First-principles data

compound	symmetry	system	functional	remark	result
BaSrZr2O6	Cmmm, orthorhombic	-	r²SCAN	doubtful: it includes the strain energy of another functional's geometry	energy of formation -3.6 eV/atom
Cu2NCl	C2, monoclinic	-	DFT-LDA	-	density of states within about 0.2 eV of the Fermi level 0.414 states/eV per atom; mean Fermi velocity 3.738 10⁵ m/s
Ga2SeS	P-6m2	-1% biaxial strain in the (0001) plane	PET-OMat-S+D3(BJ) (machine-learned potential)	-	lowest optical phonon at the zone centre (negative if imaginary) 20.98 cm⁻¹
In2GaSb2P	Cm, monoclinic	-	GGA-PBE	doubtful	elastic Debye temperature 234.9 K